Simulation summary

| compound | case | functional | remark | vertical rise of the escaping fragment at 10.27 fs [Å] | vertical rise of the escaping fragment at 21.75 fs [Å] | vertical rise of the escaping fragment at 34.23 fs [Å] | vertical rise of the escaping fragment at 47.89 fs [Å] | vertical rise of the escaping fragment at 61.44 fs [Å] | vertical rise of the escaping fragment at 78.47 fs [Å] |
|---|---|---|---|---|---|---|---|---|---|
| a-HfO2 with 6.7 OH per nm², modified by swapping OH for F at 6.7 per nm² | recoil ejection of HfF from the surface, single trajectory, E_recoil = 25.7 eV, HfF with its bridging ligands kicked collectively along the outward normal, 4 Hf–O + 2 Hf–F + 1 F–Hf bonds to the surface, Hf depth 3.49 Å below the top atom, cell area 1.19 nm², 0 K, leaving fragment = kicked atoms + ligands still attached − any lost | r2SCAN molecular dynamics | a learned potential made the glass | 0.51 | 1.03 | 1.54 | 2.04 | 2.50 | 3.01 |